Q: What does LDA (VWN) give for LuAuGe [P6₃mc] (remark: doubtful)?
A: The density of states within about 0.2 eV of the Fermi energy is 0.143 states/eV per atom.